Task: estimate the ωB97M-V/C-PCM//B3LYP-D4 result for Ga-As bond oxidation in an aqueous medium with H2O2 as the oxidizing agent (GaAs represented by a Ga(OH)2(H2O)-AsH2 cluster) (2 further explicit waters, etchant at 1 mol/L, multistep oxidation) (remark: this method missed its lab check; B3LYP-D4 and ωB97M-V disagree, so the saddle may be misplaced; probably too high, as this functional overestimates saddles with a long O-O bond; the metal has fewer neighbors than in many solids, so may react far more easily than its film; the metal may hold too few waters; ωB97M-V's barriers on metals are below measured ones).
Answer: Δ‡G at 25 °C (greatest increase from the reactants or any preceding local minimum) 110.1 kJ/mol and log10 of the per-bond transition state theory rate in s⁻¹ at 25 °C in 1 M etchant -6.5

Task: estimate the ωB97M-V/SMD//B3LYP-D4 result for Si-O hydrolysis aided by H2PO4⁻ (aqueous, SiO2 modeled as the cluster SiF3-OSi(OH)3) (3 further explicit waters, etchant at 1 mol/L, associative path) (remark: this method missed its lab check; a lower path may exist).
Answer: Δ‡G at 25 °C (greatest increase from the reactants or any preceding local minimum) 45.6 kJ/mol, log10 of the per-bond transition state theory rate in s⁻¹ at 25 °C in 1 M etchant 4.8 and log_10 of the per-bond second-order Eyring rate constant (M⁻¹ s⁻¹) at 25 °C in the dilute limit 9.3

Task: estimate the PBE0-D3(BJ)/SMD//B3LYP-D4 result for the aqueous oxidation of the Si-H bond of Si(OH)-H on an edge of a ten-atom cage cut from silicon and capped with H, as on a (100) face (a cluster model of silicon) by H2O2 (3 further explicit waters, etchant at 1 mol/L, an alternative to the lowest path found, multistep oxidation) (remark: this method missed its lab check).
Answer: Δ‡G at 25 °C (greatest increase from the reactants or any preceding local minimum) 114.6 kJ/mol

Task: estimate the LC-ωPBE-D3(BJ)/SMD//B3LYP-D4 result for the Ge-Ge bond oxidation by aqueous H2O2 in wet etching of germanium (modeled as a GeH2F-GeH3 cluster) (3 further explicit waters, etchant at 1 mol/L, an alternative to the lowest path found, one-step oxidation) (remark: this method missed its lab check; ωB97M-V's barriers for Ge and SiGe are far above those from measured etch rates).
Answer: Δ‡G at 25 °C (greatest increase from the reactants or any preceding local minimum) 158.2 kJ/mol

Task: estimate the PBE0-D3(BJ)/SMD//B3LYP-D4 result for the aqueous-phase reaction of HO2⁻ with the silicon cluster model Si(SiH3)2(OH)-SiH3 that breaks the Si–Si bond but not the O–O bond (3 further explicit waters, etchant at 1 mol/L, associative path) (remark: this method missed its lab check).
Answer: Δ‡G at 25 °C (greatest increase from the reactants or any preceding local minimum) 61.8 kJ/mol and log10 of the per-bond transition state theory rate in s⁻¹ at 25 °C in 1 M etchant 2.0

Task: estimate the ωB97M-V/C-PCM//B3LYP-D4 result for the hydrolysis of the Si–O bond in SiH2(OH)–OSiH3 (hydrogen silsesquioxane cluster model) in water (3 further explicit waters, in pure water, associative path) (remark: this method missed its lab check).
Answer: Δ‡G at 25 °C (greatest increase from the reactants or any preceding local minimum) 91.3 kJ/mol and log10(k_Eyring/s⁻¹) per bond at 25 °C in pure water -3.2

Task: estimate the ωB97M-V/C-PCM//B3LYP-D4 result for the cleavage of the Si–C bond in Si(CH2SiH3)2(OH)-CH2SiH3 (model cluster for SiC or SiCO) by aqueous HF2⁻ (3 further explicit waters, etchant at 1 mol/L, an alternative to the lowest path found, dissociative path) (remark: this method missed its lab check; rough, as a constrained structure stands in for a saddle).
Answer: Δ‡G at 25 °C (greatest increase from the reactants or any preceding local minimum) 180.4 kJ/mol

Q: What does ωB97M-V/C-PCM//B3LYP-D4 give for the cleavage of the Si–Ge bond by HF in water for the SiH2(OH)-Ge(SiH3)3 cluster model of SiGe (3 further explicit waters, etchant at 1 mol/L, an alternative to the lowest path found, associative path) (remark: this method missed its lab check; the vibrations don't confirm a saddle; ωB97M-V's barriers for Ge and SiGe are far above those from measured etch rates)?
A: The Δ‡G at 25 °C (greatest increase from the reactants or any preceding local minimum) is 71.0 kJ/mol.

Task: estimate the ωB97M-V/SMD//B3LYP-D4 result for the aqueous cleavage of the Ti-N bond of Ti(OH)3-NHTi(OH)3 (a cluster model of the oxidised surface of a nitride of Ti) by H3PO4 (3 further explicit waters, etchant at 1 mol/L, a path on which the metal first binds the new group) (remark: this method missed its lab check; the metal has fewer neighbors than in many solids, so may react far more easily than its film; the metal may hold too few waters; ωB97M-V's barriers on metals are below measured ones; forms with a further bridge, which can be much lower, were left out).
Answer: Δ‡G at 25 °C (greatest increase from the reactants or any preceding local minimum) 41.8 kJ/mol and log10 of the per-bond transition state theory rate in s⁻¹ at 25 °C in 1 M etchant 5.5

Q: What does ωB97M-V/SMD//B3LYP-D4 give for the aqueous cleavage of the Si-N bond of Si(NH2)2(OH)-NHSiH3 (a cluster model of silicon nitride) by H2F3⁻ (3 further explicit waters, etchant at 1 mol/L, associative path) (remark: this method missed its lab check; probably overstates the barrier, as another protonated group would leave first; ωB97M-V's Si-N barriers are far below those from measured etch rates)?
A: The Δ‡G at 25 °C (greatest increase from the reactants or any preceding local minimum) is 45.5 kJ/mol and the log10 of the per-bond transition state theory rate in s⁻¹ at 25 °C in 1 M etchant is 4.8.

Q: What does PBE0-D3(BJ)/SMD//B3LYP-D4 give for Si–O bond cleavage at SiF2-O in the SiF2O(SiH2O)2 ring (a cluster model of strained SiO2) by H3PO4 in aqueous solution (3 further explicit waters, etchant at 1 mol/L, associative path) (remark: this method missed its lab check)?
A: The Δ‡G at 25 °C (greatest increase from the reactants or any preceding local minimum) is 46.9 kJ/mol and the log10 of the per-bond transition state theory rate in s⁻¹ at 25 °C in 1 M etchant is 4.6.

Task: estimate the ωB97M-V/C-PCM//B3LYP-D4 result for the aqueous cleavage of the Si-Si bond of Si(AsH2)(SiH3)(OH)-SiH3 (a cluster model of silicon with arsenic) by OH⁻ (3 further explicit waters, etchant at 1 mol/L, associative path) (remark: this method missed its lab check).
Answer: Δ‡G at 25 °C (greatest increase from the reactants or any preceding local minimum) 49.5 kJ/mol and log10 of the per-bond transition state theory rate in s⁻¹ at 25 °C in 1 M etchant 4.1